Calculated properties

With harmonic transition-state theory on RPBE//rev-vdW-DF2, we obtain for the reaction MoHCp(CO)3* → MoHCp(CO)2* + CO* on Mo(110) (remark: it probably has a faster way to split) a log10 of the forward rate constant in s⁻¹ (200 °C) of 12.5, a log10 of the forward rate constant in s⁻¹ (300 °C) of 12.5, a log10 of the forward rate constant in s⁻¹ (400 °C) of 12.5, a log10 of the backward rate constant in s⁻¹ (300 °C, per site at unit coverages) of 4.8 and a log10 of the reaction probability per collision from the gas (300 °C) of 0.0. Calculations on the reaction Ir(hfac)(CO)2* + O* → Ir(CF3C(O)CC(CF3)O)(CO)2* + OH* on Ir(111) (hfac: hexafluoroacetylacetonate) with harmonic transition-state theory on rev-vdW-DF2 (remark: this method missed its lab check on barriers) yield a log10 of the forward rate constant in s⁻¹ (200 °C, per site at unit coverages) of -1.8, a log10 of the forward rate constant in s⁻¹ (300 °C, per site at unit coverages) of 0.8, a log10 of the forward rate constant in s⁻¹ (400 °C, per site at unit coverages) of 2.7 and a log10 of the backward rate constant in s⁻¹ (300 °C, per site at unit coverages) of 1.8.